{"compound": "nickel indium phosphide Ni5InP", "space_group": "P4/mmm, tetragonal", "system": "V_In×, 28-atom host supercell", "method": "HSE06", "electronic density of states near the Fermi level (within about 0.4 eV) [states/eV per atom]": 0.425}
{"compound": "Ba3Nb2O7", "space_group": "I4/mmm", "system": "Ta substituting for Nb, 1 in 4", "method": "PBEsol", "electronic density of states near the Fermi level (within about 0.4 eV) [states/eV per atom]": 0.243}
{"compound": "lanthanum cobalt germanide LaCoGe3", "space_group": "I4mm, tetragonal", "system": "Sn_Ge (5-fold site), 1-in-15 replacement", "method": "HSEsol", "electronic density of states near the Fermi level (within about 0.4 eV) [states/eV per atom]": 0.280}
{"compound": "niobium molybdenum sulfide NbMoS4", "system": "Al_Mo in a sheet, biaxial strain ε_∥ = +4%, Al doping level 25%", "method": "rev-vdW-DF2", "electronic density of states near the Fermi level (within about 0.4 eV) [states/eV per atom]": 0.426}